First-principles data

- interstitial H in loosely packed, low-density amorphous InGaZnO4 (5.53 g/cm³), simulation cell of 168 atoms, sample ID 6, Fermi level at the conduction band bottom, energies vs. ½H2: DD-PBE0 (remark: a learned potential made the glass; not checked against measurements) formation energy of the most favorable site in the +1 charge state -0.42 eV
- interstitial H in amorphous In-W-Zn-O with an In:W:Zn atomic ratio of 3:1:2, simulation cell of 155 atoms, sample ID 3, Fermi level at the conduction band bottom, energies vs. ½H2: HISS (remark: a learned potential made the glass; not checked against measurements) formation energy of the most favorable site in the +1 charge state -0.48 eV, minimum E_form over sites (q = -1, non-hydride structures omitted at q = -1) -0.15 eV